{"formula": "tetragonal CoPd6Si", "sg": "P4/mmm, #123", "xc": "r2SCAN", "DOS near EF (about ±0.4 eV) [states/eV per atom]": 0.693, "largest single-site spin moment (m_max) [μB]": 2.321}